Computed values

At the r²SCAN + SOC level, skutterudite CoAs3 (remark: The undoped crystal's own electrons and holes change the coefficient by 10 μV/K or more up to 10¹⁹ per cm³ at 600 K and up to 10¹⁹ at 900 K, and the second set's often at heavier doping and lower temperature too. Those values hang on the gap, and on giving electrons and holes the same relaxation time. r2SCAN usually makes a gap too narrow. HSE06 gives these bands a gap of 0.58 eV) shows an intrinsic Seebeck coefficient at 300 K with DOS scattering of 187 μV K⁻¹, an intrinsic Seebeck coefficient at 600 K with DOS scattering of 79 μV K⁻¹ and an intrinsic Seebeck coefficient at 900 K with DOS scattering of 56 μV K⁻¹. According to r²SCAN + SOC, hexagonal Cu3P (remark: The undoped crystal's own electrons and holes change the coefficient by 10 μV/K or more up to 10²¹ per cm³ at 300 K, up to 10²¹ at 600 K and up to 10²¹ at 900 K, and the second set's often at heavier doping and lower temperature too. Those values hang on the overlap, and on giving electrons and holes the same relaxation time. r2SCAN can close a real gap) has an intrinsic Seebeck coefficient at 300 K with DOS scattering of 0 μV K⁻¹, an intrinsic Seebeck coefficient at 600 K with DOS scattering of 14 μV K⁻¹ and an intrinsic Seebeck coefficient at 900 K with DOS scattering of 18 μV K⁻¹. According to HSE06 + SOC, AuGeP in C2 has an intrinsic Seebeck coefficient at 300 K with DOS scattering of -406 μV K⁻¹, an intrinsic Seebeck coefficient at 600 K with DOS scattering of -229 μV K⁻¹ and an intrinsic Seebeck coefficient at 900 K with DOS scattering of -137 μV K⁻¹. At the HSE06 + SOC level, BaSn3Te4 in Cmmm shows an intrinsic Seebeck coefficient at 300 K with DOS scattering of 80 μV K⁻¹, an intrinsic Seebeck coefficient at 600 K with DOS scattering of -1 μV K⁻¹ and an intrinsic Seebeck coefficient at 900 K with DOS scattering of -72 μV K⁻¹. According to r²SCAN + SOC, pyrite-type PdAs2 (remark: The undoped crystal's own electrons and holes change the coefficient by 10 μV/K or more up to 10²¹ per cm³ at 300 K, up to 10²¹ at 600 K and up to 10²¹ at 900 K, and the second set's often at heavier doping and lower temperature too. Those values hang on the overlap, and on giving electrons and holes the same relaxation time. r2SCAN can close a real gap. HSE06 gives these bands no gap) has an intrinsic Seebeck coefficient at 300 K with DOS scattering of 16 μV K⁻¹, an intrinsic Seebeck coefficient at 600 K with DOS scattering of 14 μV K⁻¹ and an intrinsic Seebeck coefficient at 900 K with DOS scattering of 8 μV K⁻¹. According to HSE06 + SOC, Ag2GeS3 in Cmc21 has an intrinsic Seebeck coefficient at 900 K with DOS scattering of -896 μV K⁻¹. At the HSE06 + SOC level, Ca5Ga2As6 in Pbam shows an intrinsic Seebeck coefficient at 600 K with DOS scattering of -400 μV K⁻¹ and an intrinsic Seebeck coefficient at 900 K with DOS scattering of -230 μV K⁻¹. At the r²SCAN + SOC level, Ba2GeTe2S2 in P21/m (remark: The undoped crystal's own electrons and holes change the coefficient by 10 μV/K or more up to 10¹⁸ per cm³ at 900 K, and the second set's often at heavier doping and lower temperature too. Those values hang on the gap, and on giving electrons and holes the same relaxation time. r2SCAN usually makes a gap too narrow. HSE06 gives these bands a gap of 1.49 eV) shows an intrinsic Seebeck coefficient at 600 K with DOS scattering of -14 μV K⁻¹ and an intrinsic Seebeck coefficient at 900 K with DOS scattering of -70 μV K⁻¹.